Computed values

formula & space group & system & functional & remark & result \\
\hline
Co$_{2}$GaNb$_{2}$Sb & I-42d & - & PBEsol & - & heat of formation -0.4 eV per atom \\
HfTiIr4Zn2 & P4/mmm & neutral Zn vacancy (site 1 of 2), 32-atom cell, from the pure elements & HSE06 & doubtful: it includes the strain energy of another functional's geometry & formation energy 2.7 eV \\
AgBrH$_{3}$N & P2$_{1}$/m & Pb-on-Ag substitution (Pb$_{Ag}$), substituted fraction x = 1/8 & optB88-vdW & doubtful: it includes the strain energy of another functional's geometry & substitution energy E$_{sub}$ 0.5 eV \\
AlNbTiW & F-43m & - & PBEsol & - & heat of formation -0.2 eV per atom \\
CaNNiP & - & (100) film, roughly 7 angstroms thick, using the ordered phase's crystallographic axes, outermost calcium atoms replaced by cadmium & HSE06 & - & calculated band-gap energy 0.0 eV \\
Ir$_{2}$PdSc$_{4}$Zn & R-3m & neutral antisite Pd on the Zn sublattice (Pd$_{Zn}$), pure-element reservoirs, 32-atom supercell & PBEsol & doubtful & formation energy -1.0 eV \\
Ga$_{6}$InP$_{3}$Sb$_{4}$ & Cm & neutral interstitial In (In$_{i}$), pure-element reservoirs, 42-atom supercell & SevenNet-0 (machine-learned potential) & doubtful: a label or description may not fit the structure that was computed & formation energy 1.3 eV \\
AsBiMg$_{2}$Rb$_{2}$ & Imma & - & optB88-vdW & doubtful: it includes the strain energy of another functional's geometry & heat of formation -0.7 eV per atom \\
Au$_{3}$Sc & Pmmn & - & PET-MAD-S 1.6 (machine-learned potential) & - & heat of formation -0.7 eV per atom \\
Sr2CaNbO6 & P21/c & - & WC & - & N(E) within ~0.4 eV of E$_{F}$ 0.965 states/eV per atom \\
Cd$_{2}$O$_{8}$SnZn$_{4}$ & I4/mmm & - & HSE06 & - & mass per unit volume 6.778 g/cm^3; average nearest-neighbor distance ⟨d$_{NN}$⟩ 2.154 Å; lattice parameter a 6.338 Å; length of lattice vector c 8.942 Å; average distance between Cd and its 6 nearest neighbours 2.244 Å; average distance between Zn and its 6 nearest neighbours 2.244 Å \\
S$_{2}$TeZn$_{3}$ & Imm2 & - & Stillinger-Weber (force field) & - & lowest Γ-point phonon frequency excluding acoustic modes (imaginary reported as negative) 96.82 cm^-1 \\
Mg$_{2}$Te$_{3}$Zn & Cc & (010) surface, thickness t = 20.1 Å & LDA & doubtful: it includes the strain energy of another functional's geometry & surface energy 0.5 J/m^2 \\
Ag$_{3}$Ga$_{2}$ & - & (0001) film, ca. 11 Å thick & PBEsol & - & lattice parameter a 7.431 Å; average nearest-neighbor distance ⟨d$_{NN}$⟩ 2.610 Å; out-of-plane distance between the outermost atoms 8.622 Å \\
SrSiAs2 & I-42d & (110) surface, 5.0 Å film & N12-SX & - & calculated band-gap energy 1.8 eV \\
Ir$_{7}$Ni$_{2}$Y$_{3}$ & C2/m & neutral Ir monovacancy (V$_{Ir}$) (7-fold site), pure-element reservoirs, 36-atom supercell & r2SCAN+SOC & doubtful: it includes the strain energy of another functional's geometry & formation energy 2.1 eV \\
Br$_{2}$Cl$_{6}$Cs$_{3}$Ge$_{2}$Rb & Amm2 & - & r2SCAN & - & heat of formation -1.7 eV per atom \\
As$_{2}$Ga$_{7}$P$_{3}$Sb$_{2}$ & Cm & Ge-on-Ga substitution (Ge$_{Ga}$) (site 3 of 7), 14.3% Ge doping & TASK & - & calculated energy of the lowest unoccupied state relative to the highest occupied state 0.000 eV \\
Cd$_{5}$S$_{7}$SeZn$_{3}$ & P3m1 & I-on-S substitution (I$_{S}$) (site 5 of 7), substituted fraction x = 1/21 & PBEsol & - & substitution energy E$_{sub}$ 1.4 eV \\
AgMg$_{2}$Ni & Fm-3m & neutral Ni monovacancy (V$_{Ni}$), calculated in a cell of 32 atoms & r2SCAN & - & N(E) within ~0.4 eV of E$_{F}$ 0.404 states/eV per atom \\
Pt$_{3}$Si$_{2}$Sr & P6$_{3}$/mmc & - & HSE06 & - & N(E) within ~0.4 eV of E$_{F}$ 0.305 states/eV per atom \\
AlCa$_{3}$Mg$_{2}$ & P4/mmm & (110) surface, thickness t = 10.8 Å & HSE06 & doubtful: it includes the strain energy of another functional's geometry & surface energy 0.7 J/m^2 \\
CdCoMnSi & P4mm & (110) surface, thickness t = 7.8 Å & PBEsol & - & magnetic moment per atom 0.8 μ_B/atom \\
Ag$_{2}$AuF$_{6}$Ga & C2/m & (010) surface, thickness t = 4.3 Å & SevenNet-l3i5 (machine-learned potential) & - & surface energy 0.3 J/m^2 \\
BiIn$_{10}$Sn$_{4}$ & I4/m & - & PBEsol & - & bulk elastic modulus 31 GPa \\
Ti4ZnAl11 & P4mm & V substituting for Ti (site 1 of 4), 25% V & HSE06 & - & N(E) within ~0.4 eV of E$_{F}$ 0.261 states/eV per atom \\
Cl$_{2}$HfS$_{2}$ & - & Te-on-Cl substitution (Te$_{Cl}$) in a sheet, substituted fraction x = 1/12 & PBEsol & - & electron affinity (EA) 5.3 eV \\
Cd2Hg3Te5 & Imm2 & (100) surface, 6.9 Å film & HSE06 & - & surface energy 0.2 J/m^2 \\
Pd5Se4 & P21/c & (100) surface, 12.9 Å film & HSE06 & - & N(E) within ~0.2 eV of E$_{F}$ 0.363 states/eV per atom \\
H$_{3}$ILiN & P2$_{1}$ & - & HSE06+D3(BJ) & - & calculated largest energy gap near the Fermi level 5.251 eV; calculated energy of the lowest unoccupied state relative to the highest occupied state 5.251 eV \\
PtS$_{6}$V$_{2}$ & - & sheet & HSE06 & - & N(E) within ~0.4 eV of E$_{F}$ 0.121 states/eV per atom \\
O$_{4}$SiZn$_{2}$-V & - & Cu-on-Si substitution (Cu$_{Si}$), substituted fraction x = 1/4 & AM05 & doubtful: the moment doesn't fit the electron count, so bands are partly filled on this k-mesh & net spin magnetisation per cell 2.695 μB; highest spin magnetic moment among all atomic sites 0.774 μB \\